[MN12-SX] MgYCu (P-62m): D(E) averaged from about 0.4 eV below to about 0.4 eV above EF = 0.707 states/eV per atom
[r²SCAN] Cu7Al6 (R-3m), (10-11) surface, 12.4 Å film: work function φ = 4.55 eV